DFT results

HSE06 with spin–orbit coupling run on BaIrP (space group P213, No. 198), hole carriers finished: 900 K Seebeck coefficient when doped to 1e+18 carriers per cubic centimeter = 11 μV K⁻¹, 900 K Seebeck coefficient when doped to 1e+19 carriers per cubic centimeter = 11 μV K⁻¹, 900 K Seebeck coefficient when doped to 1e+20 carriers per cubic centimeter = 11 μV K⁻¹, 900 K Seebeck coefficient when doped to 1e+21 carriers per cubic centimeter = 14 μV K⁻¹